Computed values

1. gas-phase dissociation SiEt⁻ → Si⁻ + C2H5: ωB97M-V//ωB97X-D3(BJ) (remark: not checked against measurements) dissociation energy at 0 K 2.32 eV
2. gas-phase dissociation Si(OH)(OtBu)2⁺ → Si(OH)(OtBu) + OtBu⁺ (rearranged): ωB97M-V//ωB97X-D3(BJ) (remark: not checked against measurements) dissociation energy at 0 K 3.00 eV
3. dissociation of ZnHI⁻ into ZnI⁻ and H in the gas phase: ωB97M-V//ωB97X-D3(BJ) (remark: not checked against measurements) dissociation energy at 0 K 1.43 eV
4. gas-phase dissociation Zr(CF3)(OMe)3⁻ → Zr(CF3)(OMe)2⁻ (rearranged) + OCH3: ωB97M-V//ωB97X-D3(BJ) (remark: not checked against measurements) dissociation energy at 0 K 2.19 eV
5. dissociation of SiH₃Br⁻ into SiH₂Br⁻ and H in the gas phase: ωB97M-V//ωB97X-D3(BJ) (remark: not checked against measurements; the ion is at best metastable) dissociation energy at 0 K 1.77 eV
6. gas-phase dissociation RuCp⁺ → Ru⁺ + Cp: ωB97M-V//ωB97X-D3(BJ) (remark: not checked against measurements; unsure, as CCSD(T) disagrees; an atom's spin-orbit lowering may be too small) dissociation energy at 0 K 4.47 eV
7. gas-phase dissociation MoCp(OH)2⁻ → Mo(OH)2 + Cp⁻: ωB97M-V//ωB97X-D3(BJ) (remark: not checked against measurements) dissociation energy at 0 K 2.60 eV
8. gas-phase dissociation AlMe(NHMe)⁻ → Al(NHMe) + CH3⁻: ωB97M-V//ωB97X-D3(BJ) (remark: not checked against measurements) dissociation energy at 0 K 2.55 eV
9. formation of the I⁺ fragment ion from gaseous CI₂⁺ by neutral loss of CI: ωB97M-V//ωB97X-D3(BJ) (remark: not checked against measurements) dissociation energy at 0 K 4.13 eV
10. dissociation of gas-phase WCl₄Br⁺ into WCl₃Br⁺ and Cl: ωB97M-V//ωB97X-D3(BJ) (remark: not checked against measurements) dissociation energy at 0 K 2.06 eV
11. gas-phase dissociation YH2(NH2)⁺ (rearranged) → YH2 + NH2⁺: ωB97M-V//ωB97X-D3(BJ) (remark: not checked against measurements) dissociation energy at 0 K 8.59 eV
12. gas-phase dissociation MoEtCl⁻ (rearranged) → MoCl + C2H5⁻: ωB97M-V//ωB97X-D3(BJ) (remark: not checked against measurements) dissociation energy at 0 K 3.77 eV
13. gas-phase dissociation CoCl2(NHMe2)⁺ → CoCl(NHMe2)⁺ + Cl: ωB97M-V//ωB97X-D3(BJ) (remark: not checked against measurements) dissociation energy at 0 K 1.75 eV
14. formation of the Br⁺ fragment ion from gaseous ZrClBr₃⁺ by neutral loss of ZrClBr₂: ωB97M-V//ωB97X-D3(BJ) (remark: not checked against measurements) dissociation energy at 0 K 5.37 eV
15. dissociation of Ru(C₂H₄)(CO)₃⁺ into Ru(CO)₃⁺ and C₂H₄ in the gas phase: ωB97M-V//ωB97X-D3(BJ) (remark: not checked against measurements; far from the other functionals) dissociation energy at 0 K 1.64 eV
16. dissociation of gas-phase MoF₅Cl⁺ into MoF₅⁺ and Cl: ωB97M-V//ωB97X-D3(BJ) (remark: not checked against measurements) dissociation energy at 0 K 0.59 eV